First-principles data

Compound  Method  Remark  Thermodynamic energy threshold E_thr at 0 K [eV]
gas-phase dissociative ionization e⁻ + BMe2(O2CH) → BMe2 + O2CH⁺ (rearranged) + 2 e⁻  ωB97M-V//ωB97X-D3(BJ)  not checked against measurements  13.24
the gas-phase ion-pair formation e⁻ + SnH2I → SnHI⁺ + H⁻ + e⁻  PBE0-D3(BJ)//ωB97X-D3(BJ)  not checked against measurements  9.62